Computed values

Compound	Space group	Method	E_f [eV atom⁻¹]
Mn₂Fe₄CoNi₅	#25	PBEsol	0.00
ScZr₄In	#65	PBEsol	-0.19